{"compound": "MgCu₂O₄", "space_group": "I4₁/a, #88", "system": "external pressure of 1.5 GPa", "method": "PBE", "unit-cell parameter a [Å]": 5.420, "unit cell dimension c [Å]": 9.398, "ρ_calc [g/cm³]": 5.183, "avg. NN distance r_NN [Å]": 1.892, "shortest Mg–X distance (X in the first shell) [Å]": 2.195, "longest Mg bond length in the first coordination shell [Å]": 2.352}
{"compound": "Sc₂AlN₃", "space_group": "P-3m1, #164", "system": "under uniaxial strain of -1.2% in the [0001] direction", "method": "PBE", "unit-cell parameter a [Å]": 3.112, "unit cell dimension c [Å]": 7.463, "ρ_calc [g/cm³]": 4.217, "avg. NN distance r_NN [Å]": 2.169, "shortest Al–X distance (X in the first shell) [Å]": 2.117, "longest Al bond length in the first coordination shell [Å]": 2.117}
{"compound": "Sc₂GeSb₂Se₇", "space_group": "P-3m1, #164", "system": "biaxial ε_∥ = +1.5%, (0001) plane", "method": "rev-vdW-DF2", "unit-cell parameter a [Å]": 4.014, "unit cell dimension c [Å]": 22.15, "ρ_calc [g/cm³]": 5.151, "avg. NN distance r_NN [Å]": 2.775, "shortest Sc–X distance (X in the first shell) [Å]": 2.639, "longest Sc bond length in the first coordination shell [Å]": 2.898}
{"compound": "ordered Mg₀.₆₂₅Cd₀.₃₇₅S", "space_group": "P222, #16", "system": "under uniaxial strain of +0.5% in the [100] direction", "method": "PBEsol", "unit-cell parameter a [Å]": 5.723, "b [Å]": 5.714, "unit cell dimension c [Å]": 11.42, "ρ_calc [g/cm³]": 3.179, "avg. NN distance r_NN [Å]": 2.460, "shortest S–X distance (X in the first shell) [Å]": 2.444}
{"compound": "RuCo₂NiSi₈", "space_group": "Cm, #8", "system": "external pressure of 4 GPa", "method": "r2SCAN", "unit-cell parameter a [Å]": 12.64, "b [Å]": 3.752, "unit cell dimension c [Å]": 6.614, "ρ_calc [g/cm³]": 5.385, "avg. NN distance r_NN [Å]": 2.293, "shortest Ru–X distance (X in the first shell) [Å]": 2.386}
{"compound": "YIn₂AlO₆", "space_group": "R3, #146", "system": "under uniaxial strain of +1.6% in the [0001] direction", "method": "r2SCAN", "unit-cell parameter a [Å]": 5.367, "unit cell dimension c [Å]": 14.61, "ρ_calc [g/cm³]": 6.036, "avg. NN distance r_NN [Å]": 2.012, "shortest In–X distance (X in the first shell) [Å]": 2.112, "longest In bond length in the first coordination shell [Å]": 2.311}
{"compound": "ordered GaP₀.₃₇₅As₀.₆₂₅", "space_group": "P2, #3", "method": "r2SCAN", "unit-cell parameter a [Å]": 7.899, "b [Å]": 5.582, "unit cell dimension c [Å]": 8.825, "ρ_calc [g/cm³]": 4.891, "avg. NN distance r_NN [Å]": 2.397, "β (conventional cell) [deg]": 116.5}
{"compound": "BaZr₃O₆", "space_group": "R32, #155", "method": "PBEsol", "unit-cell parameter a [Å]": 5.973, "unit cell dimension c [Å]": 13.22, "ρ_calc [g/cm³]": 6.183, "avg. NN distance r_NN [Å]": 2.116, "shortest O–X distance (X in the first shell) [Å]": 2.037, "longest O bond length in the first coordination shell [Å]": 2.286}